PtSSe, sheet by PET-OMAD-S (machine-learned potential) -> enthalpy of formation -0.38 eV/atom